Simulation summary

- a-InGaZnO₄ model prepared by cooling at 270 K/ps, O atom (neighbours Ga at 1.78 Å (which has 4 O), Ga at 1.79 Å (4 O); 3.39 Å from the defect) at interstitial H (charge -1; as H on metal; nearest metals Zn at 1.6 Å, Zn at 1.8 Å, In at 2.7 Å, Zn at 3.2 Å and Zn at 3.6 Å): HSE06 ΔSCF on r2SCAN geometries (remark: not checked against measurements; a learned potential made the glass; the structure isn't a minimum in HSE06; usually not the lowest form at this charge; without the cell's charged background, about 0.2 eV higher per unit of positive charge) oxygen 1s core-level binding energy minus its mean value in the film without defects -0.54 eV